Q: What does r2SCAN+rVV10 give for 0.8 HF nm⁻² on initially bare Si0.5Ge0.5(100) with p(2×2) buckled dimers (1.23 nm² cell) (remark: one random arrangement of the alloy)?
A: The mean Bader charge before modification of surface Ge bonded to 1 H of the added atoms is -0.03 e, the mean Bader charge of surface Ge bonded to 1 added H, after modification is 0.09 e, the mean interatomic distance, prior to modification, along the Ge–Si back bonds that stay intact, for surface Ge binding 1 added H is 2.468 Å and the mean Ge–Si back-bond length after modification, intact back bonds of surface Ge bonded to 1 added H is 2.424 Å.

Task: estimate the optB88-vdW//rev-vdW-DF2 result for an adlayer of OH on aluminum-terminated ZrAl3(110) with the D0₂₃ structure (1.47 nm² cell) (remark: not checked against measurements; lies above a mixture of thinner and denser layers in rev-vdW-DF2).
Answer: E_form per adsorbate (mean, 4.1 nm⁻², reference states H2O(g), H2(g)) -1.60 eV